Calculated properties

crystal, symmetry, functional, remark, ω_max(Γ) [cm-1]
La3Ag2Zn, P4/mmm, PBEsol, without LO-TO splitting, 122
Ga3B2NP4, R3m, PBEsol, without LO-TO splitting, 726
Sr5N2S2, C2/m, PBEsol, without LO-TO splitting, 376
VTaO4, P21/c, PBEsol, without LO-TO splitting, 824
InAlSe2, C2/c, MACE-MPA-0 (machine-learned potential), without LO-TO splitting, 381
Ca3Mg4Y2, P-3m1, PET-OMAD-S (machine-learned potential), without LO-TO splitting, 215
Fe5Pt, R-3m, EAM (force field), not the ground state; without LO-TO splitting, 288
HfV3In2C2, P3m1, PET-MAD-S 1.6 (machine-learned potential), without LO-TO splitting, 640
NbCoTe2, P3m1, rVV10, without LO-TO splitting, 282
LiTaO2, P63/mmc, PBEsol, without LO-TO splitting, 680
CaY2Cu, P4/mmm, PET-OMAD-S (machine-learned potential), without LO-TO splitting, 149
FeCuO, P4/nmm, rVV10, not the ground state; without LO-TO splitting, 416
ScIn3S6, P21/m, PET-OMat-S (machine-learned potential), without LO-TO splitting, 331
Ti4SiC2S, P-6m2, PBEsol, without LO-TO splitting, 637
BaAl2S4, I422, PBEsol, without LO-TO splitting, 505
Mg3Ir2PdIn3, P-62m, PBEsol, without LO-TO splitting, 268